Computed values

DFT (LDA) predicts that γ-GaSe (+3% [11-20]/[1-100] shear strain) has a wavenumber of the lowest-lying optical phonon at the Brillouin zone centre (negative if imaginary) of 55.76 cm⁻¹.
DFT-r2SCAN gives Ti4GaSn [P-6m2, hexagonal] (biaxially strained by -4.5% in the (11-20) plane, cell otherwise fixed) a mean nearest-neighbour distance of 2.589 Å, a minimum distance from Ga to its nearest neighbors of 2.577 Å and a maximum distance from Ga to its first-shell neighbors of 2.951 Å.